Formula, Symmetry, Case, Theory, Remark, ¹³C hyperfine tensor eigenvalue with the smallest absolute value [MHz], ¹³C hyperfine principal value A_2 (intermediate in magnitude) [MHz], ¹³C hyperfine principal value A_zz (largest in magnitude) [MHz], Core contribution to A_iso(¹³C) [MHz]
4H-silicon carbide, P63mc, "O-Ti pair (O_C–Ti_Si), 4H polytype, charge +1, spin 1/2, on the hexagonal site of C and the quasi-cubic site of Si, about Cs symmetry, nucleus: C with 3 Si at 1.83 to 1.85 Å and 1 Ti at 2.00 Å, 2.0 Å from the atom with the most spin, mean of 2 alike", DFT-HSE06, -, -9.45, -10.8, -11.8, 2.45
diamond (carbon), -, "Mg-S pair (Mg_C–S_C), charge -1, spin 1/2, about Cs symmetry, nucleus: C with 3 C at 1.50 to 1.52 Å and 1 S at 1.84 Å, 1.84 Å from the atom with the most spin", DFT-HSE06, this charge is never the stable one; probably depends on the cell's size, 173, 174, 227, -18.7